Simulation summary

Crystal, Symmetry, Case, Method, Remark, Result, observed
W, Im-3m, -, WC, -, calculated band gap 0.00 eV, "band gap 0 eV (a metal, no gap)"
Ba2S3, "I41md, #109", uniaxial strain ∥ [001]: +1.5%, HSE06@PBE, -, calculated band gap 2.55 eV, -
K4NaAgCl6, "Cmmm, #65", +3.38% shear deformation between [010] and [001], HSE06@PBE, -, calculated lowest direct bandgap 5.158 eV, -
Cs6CdZnBr10, I-42m, +2% biaxial strain in the (001) plane, PBE, -, lattice constant a 10.09 Å; unit-cell edge length c 15.48 Å; density ρ 3.742 g cm⁻³; average nearest-neighbor distance 3.046 Å; shortest bond length from Br to its first coordination sphere 2.441 Å; longest Br–neighbour distance in the first coordination sphere 4.596 Å, -
Hf2ZrSnSe8, -, "ultrathin sheet, biaxial strain ε∥ = +1%", PET-OMat-S (machine-learned potential), -, strain energy Es 1.851 meV atom⁻¹; mean in-plane 2D stress (positive = tensile) 0.689 N/m, -
LuNbO4, "P-4m2, #115", at a pressure of 20 GPa, PBE, -, atomic volume 10.4 A^3/atom, -
osbornite (TiN), -, -1% equibiaxial strain in (001), GFN1-xTB (tight binding), -, strain energy Es 1.957 meV atom⁻¹; half-trace of the in-plane stress tensor (compression negative) -4.087 GPa, -
Li4Nb3Mn3Te2O16, "Cm, #8", uniaxial strain ∥ [010]: +1.2%, r2SCAN, not the ground state, lattice constant a 10.92 Å; cell length b 6.100 Å; unit-cell edge length c 10.43 Å; density ρ 4.698 g cm⁻³; average nearest-neighbor distance 1.938 Å; shortest bond length from Mn to its first coordination sphere 2.072 Å, -
cubic Cs3Sb, -, at a pressure of 1 GPa, PET-OMAD-S (machine-learned potential), -, atomic volume 42.6 A^3/atom, -
Mg2Cd3Te5, R3m, +1% uniaxial strain along [0001], PBEsol, -, electron effective mass m* 0.10 m_e, -
Ga4Te2SeS, -, "sheet, +2.4% biaxial strain in its plane", SCAN, doubtful, IP 5.63 eV, -
InGaPSb, "Pm, #6", -, PBEsol, -, lattice constant a 6.003 Å; cell length b 4.218 Å; unit-cell edge length c 8.466 Å; density ρ 5.225 g cm⁻³; average nearest-neighbor distance 2.506 Å; lattice angle β of the conventional cell 90.07 deg, -
tetragonal SnO, -, -1.5% equibiaxial strain in (001), LDA (VWN), -, N(E) within ~0.2 eV of EF 0.049 states/eV per atom, -
Sc2InGaN4, I4/mmm, +1.5% biaxial strain in the (001) plane, MACE-MPA-0 (machine-learned potential), -, atomic volume 11.7 A^3/atom, -
Cd2Sb2Te5, "P-3m1, #164", -, PBE+D3(BJ), -, E_f -0.20 eV atom⁻¹, -
SnO2, "P42/nmc, #137", -, PBEsol+SOC, without LO-TO splitting, top zone-centre optical mode 703 cm⁻¹, "SnO2 (rutile, P42/mnm): highest zone-centre phonon 782 cm⁻¹ (single crystal, B2g)"
Na2MoO4, "Fd-3m, #227", -, BLYP, -, calculated band gap 4.02 eV, "optical gap 4.57 eV (absorption edge from [F(R)hv]^2 plot, UV-Vis diffuse reflectance)"
Zr2Mo2Te3Se5, -, ultrathin sheet, PBE, -, average nearest-neighbor distance 2.648 Å; distance between the outermost atomic planes 3.929 Å; lattice constant a 7.176 Å; cell length b 12.41 Å; average nearest-neighbor distance at the 6-coordinate Mo site 2.644 Å, -
FeCr3S8, "R-3, #148", -, MACE-MPA-0 (machine-learned potential), -, C44 80.20 GPa; Poisson's ratio (Hill) 0.185; longitudinal sound speed in the polycrystalline material 6.543 km s⁻¹; shear sound speed (polycrystalline) 4.066 km s⁻¹; Debye temperature derived from elastic moduli 541.5 K, -
monoclinic Cu2SnS3, -, "+2.4% equibiaxial strain in (001), other strain components zero", SevenNet-0 (machine-learned potential), -, strain energy Es 9.679 meV atom⁻¹; half-trace of the in-plane stress tensor (compression negative) 2.982 GPa, -
Mn3NF12, "Im-3m, #229", -, r2SCAN, -, maximum site-projected spin moment 3.740 μB, -
RhBi2, "P21/c, #14", +1.5% equibiaxial strain in (001), r2SCAN, -, N(E) within ~0.4 eV of EF 0.329 states/eV per atom; strain energy Es 6.249 meV atom⁻¹; half-trace of the in-plane stress tensor (compression negative) 2.673 GPa, -
HfVN2, "P-6m2, #187", -, PET-OMAD-S (machine-learned potential), -, C44 112.7 GPa; Poisson's ratio (Hill) 0.280; longitudinal sound speed in the polycrystalline material 6.536 km s⁻¹; shear sound speed (polycrystalline) 3.613 km s⁻¹; Debye temperature derived from elastic moduli 559.3 K, -
Sc3InN4, "P21/m, #11", -, PBE0, -, calculated band gap 2.62 eV, -